DFT results

According to MACE-MPA-0 (machine-learned potential), Mo2SnTe8W in Pm, No. 6 (remark: doubtful: it includes the strain energy of another functional's geometry) has a formation energy of -0.08 eV per atom. At the GFN1-xTB (tight binding) level, a neutral missing selenium atom (site 7 of 7) in ordered W0.75Mo0.25S0.25Se1.75 in P3m1, No. 156 (36-atom host supercell) shows a calculated widest gap near the Fermi level of 0.516 eV and a calculated gap between filled and empty levels of 0.516 eV. According to r2SCAN, the (100) surface of PdNiGeSi in Pmn21 (6.7 Å film) has a density of states within about 0.2 eV of the Fermi level of 0.398 states/eV per atom. According to PET-MAD-S 1.6 (machine-learned potential), a neutral missing vanadium atom in PVZr in Pnma, No. 62 (24-atom supercell, elemental reference states) has a formation energy of 1.95 eV. According to PBE0@PBE, a 2D sheet of B2CSe (remark: doubtful) has an ionization energy of 5.00 eV. At the PBE level, the neutral platinum self-interstitial in CdI2-type PtSe2 (-2% biaxial (0001) strain, 27-atom supercell, Pt-rich conditions) (remark: doubtful: it includes the strain energy of another functional's geometry) shows a formation energy of 2.78 eV. According to r2SCAN, the (100) surface of LaNi2Si2 in I4/mmm (4.1 Å film) (remark: doubtful: it includes the strain energy of another functional's geometry) has a surface energy of 1.51 J/m². At the PBE level, the (10-10) surface of C2CrTi in R-3m, No. 166 (5.1 Å thick film) (remark: doubtful) shows a calculated band gap of 0.00 eV. According to r2SCAN, InO4ScZn in R3m, No. 160 has a calculated widest gap near the Fermi level of 2.285 eV and a calculated gap between filled and empty levels of 2.285 eV. According to TPSS, Hf substituting for Ti in TiSi in Cmmm (12.5% Hf) has a density of states within about 0.4 eV of the Fermi level of 0.586 states/eV per atom. At the PBEsol level, the (110) surface of Ge (H-passivated thin film, t = 8.0 Å) shows an ionization energy of 4.42 eV. At the r2SCAN level, Cu4ScY3 in Im-3m, No. 229 shows a density of states within about 0.4 eV of the Fermi level of 0.643 states/eV per atom. According to LDA, CN3Zr4 in P4/mmm, No. 123 (at a (001) biaxial strain of +2.4%) has a density of states within about 0.4 eV of the Fermi level of 0.314 states/eV per atom. At the r2SCAN level, a lead substitutional on indium in a sheet of ordered In0.5Ga0.5Se (1 of 8 replaced) shows a substitution energy of 1.36 eV. At the HSE06@PBE level, the (10-11) surface of In2S3 in R-3c (8.2 Å film) shows an ionization energy of 7.35 eV. According to r2SCAN+rVV10, S substituting for O in Mg6SnPbO2 in I4/mmm (1 in 6) has a density of states within about 0.4 eV of the Fermi level of 0.107 states/eV per atom. At the PBE+D3(BJ) level, a sheet of MoSTe in P3m1 (3 layers) (remark: doubtful) shows a density of states within about 0.2 eV of the Fermi level of 0.109 states/eV per atom. At the revTPSS level, PbSb2O6-type CaO6Sb2 (remark: doubtful: it includes the strain energy of another functional's geometry) shows a formation energy of -1.97 eV per atom. At the r2SCAN level, a manganese substitutional on tin (site 3 of 4) in ordered Sn0.5Ge0.5 in P3m1, No. 156 (1 of 16 replaced) (remark: doubtful) shows a substitution energy of 0.70 eV. At the PBE+D3(BJ) level, the (11-20) surface of BInP2 in P3m1, No. 156 (5.5 Å thick film) (remark: doubtful: it includes the strain energy of another functional's geometry) shows a surface energy of 0.47 J/m². According to SCAN, a neutral Ga vacancy (site 1 of 3) in Ga3Al3N5P in P3m1 (36-atom cell, from the pure elements) (remark: doubtful: it includes the strain energy of another functional's geometry) has a formation energy of 4.36 eV. At the PBEsol level, ordered Sc0.5Ga0.375Al0.125N in Cm, No. 8 shows a formation energy of -1.25 eV per atom. According to r2SCAN, a manganese substitutional on vanadium in A15 SiV3 in Pm-3n, No. 223 (1 of 24 replaced) has a substitution energy of 0.04 eV. According to r2SCAN, the (010) surface of KCNS in Pbcm (13.1 Å film) has an ionization energy of 6.20 eV. According to r2SCAN, the (11-20) surface of BeGeAs2 in R3m (5.7 Å film) has a work function of 5.52 eV. At the PBEsol level, the (11-20) surface of ordered Hg0.5Zn0.5Se in P3m1, No. 156 (4.1 Å thick film) shows an ionization energy of 5.81 eV. At the PBE level, the (001) surface of N4PSc5 in I4/m, No. 87 (4.8 Å thick film) shows a surface energy of 0.60 J/m². According to r2SCAN, a 2D sheet of MoO8V2 has an electron effective mass of 0.99 electron masses. At the PBEsol level, CoGeNiSi in Pmc21, No. 26 shows a lattice constant a of 3.218 Å, a lattice constant b of 5.821 Å, a lattice constant c of 5.233 Å, a density of 7.398 g/cm³, a mean distance to the nearest neighbour of 2.283 Å and a shortest distance between two atoms of 2.270 Å. According to PET-OMat-S (machine-learned potential), Co2Fe4NiPd in Pmma, No. 51 (remark: doubtful: it relaxed to a cell whose proportions differ from the given one's by over 8%) has a bulk modulus of 172 GPa. According to vdW-DF2, ordered Ba0.5Ca0.5SnO3 in Fm-3m, No. 225 has a formation energy of -2.24 eV per atom. According to PBE+D3(BJ), WMo2S2Se4 in Cm has a hole mass (harmonic mean over directions) of 0.829 m_e.